Crystal & System & Method & Remark & Result \\
\hline
RhF* on Rh(111) & - & r2SCAN+rVV10//rev-vdW-DF2 & the same calculation in rev-vdW-DF2 missed its lab check; the slab's lower magnetic state isn't used & formation energy w.r.t. Rh(s) + HF(g) + H$_{2}$(g) 1.02 eV \\
interstitial H near the SiO$_{2}$/GaN interfaces on both polar faces & 3.6 Å into the amorphous SiO2 from interface 2, the N face, (000-1), of GaN against SiO2, bonded to 1 O at charge +1, bonded to 1 Ga at charge -1, Fermi level at the VBM of GaN, against H2 molecules & HISS & one site in one model; not checked against measurements & defect formation energy in charge state +1 -3.24 eV \\
Cl_i in a melt-quenched a-InGaZnO$_{4}$ model, dT/dt = -3 K/ps during the quench & at a site where it rests at charge -1 as a chloride ion, with Cl bonded to Ga at 2.47 Å, In at 2.55 Å, Zn at 2.75 Å, Fermi level at the conduction band minimum, against ½Cl2 & HSE06 (relaxed in HSE06) & a learned potential made the glass; not checked against measurements; one site in one model; includes a lasting rearrangement of the glass & formation energy in charge state -1 -0.67 eV \\
Cl interstitial in amorphous In-Ga-Zn-O (In:Ga:Zn = 4:1:1) & at a site where it rests at charge -1 as a chloride ion, with Cl bonded to Zn at 2.31 Å, Zn at 2.52 Å, In at 2.63 Å, Fermi level at the conduction band minimum, against ½Cl2 & DFT-r2SCAN & a learned potential made the glass; not checked against measurements; one site in one model; includes a lasting rearrangement of the glass & formation energy in charge state -1 -0.85 eV \\
acac adsorbed on Co/Si-terminated CoSi2(110) & acac: acetylacetonate & rev-vdW-DF2 & this method missed its lab check & ΔE$_{f}$ (vs. CH$_{4}$(g), H$_{2}$O(g), H$_{2}$(g)) 3.56 eV \\
surface-bound Ru(CH$_{2}$C(CH)CH$_{2}$)(C$_{6}$H$_{6}$) on ruthenium (0001) & - & RPBE//rev-vdW-DF2 & the same calculation in rev-vdW-DF2 missed its lab check & formation energy w.r.t. Ru(s) + CH$_{4}$(g) + H$_{2}$(g) 11.94 eV \\
C atom adsorbed on Ir(111) at a CH precoverage of 7.8 nm⁻² & 1.03 nm² of surface per periodic cell & RPBE//rev-vdW-DF2 & the same calculation in rev-vdW-DF2 missed its lab check on clean surfaces & ΔE$_{form}$ (ref. CH$_{4}$(g) and H$_{2}$(g)) 2.67 eV; adsorption energy penalty vs. the clean surface (positive = weaker binding) 0.93 eV \\
NH$_{2}$NH* on W(110) & - & rev-vdW-DF2 & this method missed its lab check & ΔE$_{form}$ (ref. NH$_{3}$(g) and H$_{2}$(g)) -0.55 eV \\
O interstitial in amorphous In-Ga-Zn-O (In:Ga:Zn = 5:1:3) & at a site where it rests at charge 0 as a peroxide ion, with O bonded to Zn at 2.02 Å, Zn at 2.03 Å, In at 2.40 Å, and O bonded to In at 2.13 Å, In at 2.14 Å, Fermi level at the conduction band minimum, against ½O2 & DD-PBE0 & a learned potential made the glass; not checked against measurements, and a related check on crystals missed; a single hole may be bound too weakly; one site in one model; includes a lasting rearrangement of the glass & formation energy in charge state -1 0.26 eV \\
oxygen vacancy (V_O) close to the interface between amorphous SiO$_{2}$ and amorphous InGaZnO$_{4}$ & mixed Ga/In/Zn coordination (1/1/1), 2.2 Å inside a-InGaZnO$_{4}$ from interface 1, E$_{F}$ at the top of the a-InGaZnO$_{4}$ valence band, μ set by molecular O$_{2}$ & DFT-HSE06 & one site in one model; not checked against measurements & defect formation energy in charge state +1 1.72 eV; defect formation energy in charge state 0 3.59 eV \\
interstitial N$_{2}$ molecule in a-InGaZnO of composition In:Ga:Zn = 1:1:2 & site next to a void, relaxing at q = 0 to an N$_{2}$ molecule with no N–metal bonds, Fermi level at the CBM, referenced to gas-phase N$_{2}$ & DD-PBE0 & a learned potential made the glass; not checked against measurements; without dispersion; one site in one model & formation energy in charge state 0 0.64 eV \\
single N-for-O substitution in amorphous-phase In$_{2}$O$_{3}$ & replacing O that was bonded to In at 2.17, 2.18, 2.29 and 2.37 Å, Fermi energy at the conduction band edge, with respect to ½N$_{2}$ and ½O$_{2}$ & DFT-HSE06 & a learned potential made the glass; not checked against measurements, and a related check on crystals missed; one site in one model & formation energy in charge state +1 4.40 eV; formation energy in charge state -1 4.80 eV \\
adsorbed CH$_{2}$ on silicon-terminated MoSi$_{2}$(10-11) (hexagonal polymorph) & - & r2SCAN+rVV10//rev-vdW-DF2 & the same calculation in rev-vdW-DF2 missed its lab check & ΔE$_{form}$ (ref. CH$_{4}$(g) and H$_{2}$(g)) 0.34 eV \\
Al(CH3CH(CH2)CH3)(EtCp) adsorbed on Al/Ni-terminated NiAl(110) & - & r2SCAN+rVV10//rev-vdW-DF2 & the same calculation in rev-vdW-DF2 missed its lab check & formation energy w.r.t. Al(s) + CH$_{4}$(g) + H$_{2}$(g) 9.04 eV \\
fluorine substituting for oxygen in amorphous gallium zinc oxide with Ga:Zn = 5:1 & relative to half a molecule each of F$_{2}$ and O$_{2}$, electron chemical potential at the CBM, O site originally bonded to Ga at 1.83, 1.86 and 1.93 Å & DFT-HSE06 & a learned potential made the glass; not checked against measurements; one site in one model; the ion has left its site, so it's more like an interstitial near a neutral vacancy & formation energy in charge state -1 0.97 eV \\
oxygen vacancy (V_O) close to the interface between amorphous ZrO$_{2}$ and amorphous Al$_{2}$O$_{3}$ & mixed Al/Zr coordination (1 Al, 2 Zr), 1.7 Å inside a-ZrO$_{2}$ from interface 2, E$_{F}$ at the top of the a-ZrO$_{2}$ valence band, μ set by molecular O$_{2}$ & HISS & one site in one model; not checked against measurements & defect formation energy in charge state 0 7.13 eV \\